Calculated properties

AlNbO4 (I4_1md, No. 109) was studied in Meep, on r2SCAN with the gap of HSE06, where its polarization extinction ratio (PER) of the wire grid at 193 nm equals 33.7 dB and its wire-grid polarizer transmittance at 193 nm equals 26 %.
Within Meep, on r2SCAN with the gap of HSE06, Sr2La3Nb3O14 (P21) is found to have a polarization extinction ratio (PER) of the wire grid at 193 nm of 49.2 dB and a wire-grid polarizer transmittance at 193 nm of 28 %.
Within Meep, on r2SCAN+rVV10 with the gap of HSE06, SbOF (P4/nmm, No. 129) is found to have a polarization extinction ratio (PER) of the wire grid at 193 nm of 28.4 dB and a wire-grid polarizer transmittance at 193 nm of 28 %.
NiTi2O5 (Cmcm, No. 63) was studied in Meep, on r2SCAN+U with the gap of HSE06, where its polarization extinction ratio (PER) of the wire grid at 193 nm equals 41.4 dB and its wire-grid polarizer transmittance at 193 nm equals 29 %.